Calculations on Mg10AlIn3 (Cm) with LDA (remark: doubtful: it includes the strain energy of another functional's geometry) yield a formation energy referenced to the C2/m phases of Mg5In2 and Mg5Al2 of 0.607 meV atom⁻¹.